tetragonal MnFe (space group P4/mmm) was studied in DFT (PBEsol) (remark: doubtful), where its ΔHf equals 0.02 eV atom⁻¹.

cubic V₂WFe (space group Fm3̄m) was studied in hybrid DFT (HSE06), where its ΔHf equals 0.22 eV atom⁻¹.

Within DFT (r2SCAN), orthorhombic Ce₄Pt₃GeIn₂ (space group Amm2) is found to have a ΔHf of -1.00 eV atom⁻¹.

Within DFT-LDA, Hg5SSeTe3 (space group R3m) (remark: doubtful: it includes the strain energy of another functional's geometry) is found to have a ΔHf of -0.12 eV atom⁻¹.

Within DFT (PBEsol), BeHg2ZnTe4 (space group P-4m2) is found to have a ΔHf of -0.22 eV atom⁻¹.

monoclinic LaIn₂BiSe₄ (space group P2/m) was studied in SOGGA, where its ΔHf equals -0.78 eV atom⁻¹.

Within PET-MAD-S 1.6 (machine-learned potential), monoclinic Nb₂VSiGe₅ (space group C2) is found to have a ΔHf of -0.28 eV atom⁻¹.

cubic TaCu (space group Pm3̄m) was studied in DFT (r2SCAN), where its ΔHf equals 0.20 eV atom⁻¹.